DFT results

Mg5ZnO6 (C2/m), (100) surface, 19.0 Å film by r2SCAN -> computed band gap 3.8 eV